First-principles data

Formula  System  Method  Remark  Result
Al₃Sc(111)/O-terminated α-quartz SiO₂(0001) coincidence interface with Ru substituted on Al sites  solute at the most compressed of the Al sites, 0.87 nm² of interface per solute, matching 3:4 surface unit cells, rotated 30°, SiO₂ at 1.7% and 1.7% strain  r2SCAN meta-GGA  not checked against measurements; an idealized interface, with no sites tried inside the SiO2; the partner has distorted; a lower structure may exist; the solute relaxes over 1 Å off that site  segregation energy relative to a substitutional site in bulk Al₃Sc (negative = favorable segregation) 0.64 eV
Ti substituting for Sc at the coincidence interface of Al3Sc(111) with N-terminated WC-type TaN(0001)  substituting on the most open Sc site, one solute atom per 0.87 nm², matched at 1:4 surface cells, rotated by 0°, TaN strained by -1.6% and -1.6%  r2SCAN meta-GGA  not checked against measurements; an idealized interface, with no sites tried inside the TaN  segregation energy relative to a substitutional site in bulk Al₃Sc (negative = favorable segregation) 0.02 eV
P replacing Sc at the coincidence interface between Al₃Sc(111) and Ru(0001)  most compressed Sc site, 0.87 nm² per solute atom, 3:13 surface-cell supercell match, 16.1° in-plane twist, strain of 2.7% and 2.7% applied to Ru  r2SCAN meta-GGA  not checked against measurements; an idealized interface, with no sites tried inside the Ru  segregation energy relative to a substitutional site in bulk Al₃Sc (negative = favorable segregation) -1.77 eV
Ru in place of Sc at the Al₃Sc(111)/2L graphene coincidence interface  a single solute atom per 0.87 nm², 3:16 in-plane cell ratio, misoriented by 30°, graphene strained 1.8%/1.8%  rev-vdW-DF2  not checked against measurements; an idealized interface, with no sites tried inside the graphene  minimum segregation energy over all sites, relative to a substitutional site in bulk Al₃Sc (negative if bound) -1.03 eV
Mo_Sc at the Σ11 (113)[1-10] symmetric tilt boundary in L1_2-ordered Al₃Sc  solute swapped for a Sc atom 1.5 Å from the plane of the boundary, one per 1.11 nm² of boundary area  r2SCAN meta-GGA  not checked against measurements  segregation energy relative to a substitutional site in bulk Al₃Sc (negative = favorable segregation) -0.83 eV
Cu substituting for Al at the coincidence interface of Al₃Sc(111) with Si-terminated 3C-SiC(111)  solute at the most compressed of the Al sites, 1.16 nm² of interface per solute, matching 4:13 surface unit cells, rotated 13.9°, SiC at 4.1% and 4.1% strain  r2SCAN meta-GGA  not checked against measurements; an idealized interface, with no sites tried inside the SiC  segregation energy relative to a substitutional site in bulk Al₃Sc (negative = favorable segregation) 0.21 eV
Cu substituting for Sc at the coincidence interface of Al3Sc(111) with N-terminated wurtzite AlN(000-1)  substituting for Sc 3.5 Å from the interface plane, one solute atom per 1.16 nm², matched at 4:13 surface cells, rotated by 13.9°, AlN strained by 3.2% and 3.2%  r2SCAN meta-GGA  not checked against measurements; an idealized interface, with no sites tried inside the AlN; the solute relaxes over 1 Å off that site  segregation energy relative to a substitutional site in bulk Al₃Sc (negative = favorable segregation) -0.50 eV
P replacing Sc at the coincidence interface between Al₃Sc(111) and Ti(0001)  one solute per 0.87 nm² of interface, lattice-matched at 1:4 surface cells with a 0° twist, mismatch strain of -1.6% and -1.6% taken up by Ti  DFT (PBEsol)  not checked against measurements; an idealized interface, with no sites tried inside the Ti  minimum segregation energy over all sites, relative to a substitutional site in bulk Al₃Sc (negative if bound) -2.12 eV